LiCo$_4$Mn$_5$Al$_5$P$_5$N$_{20}$ (I$\bar{4}$, tetragonal) / r2SCAN / K$_0$ 186 GPa
MoCr3H4 (P63/mmc) / r2SCAN / modulus of rigidity (G) 101 GPa / Young's modulus E 238 GPa